First-principles data

formula	space group	system	functional	change of the net moment by a vacancy [μB]
WMn3O6	R-3	V_W^{×}	DFT-HSE06	6